Computed values

NaAg3ZrSe2S2 [Cmm2] by DFT-r2SCAN → volume 26.5 Å³ per atom
Ba2Sn3O8 [C2/m] by MACE-MPA-0 (machine-learned potential) → volume 16.8 Å³ per atom